DFT results

Crystal, Space group, System, Functional, Volume [Å³ per atom]
tetragonal Rh3Pt3Au2Zn4, I4/mmm, under uniaxial strain of -1.6% in the [001] direction, HSE06, 14.5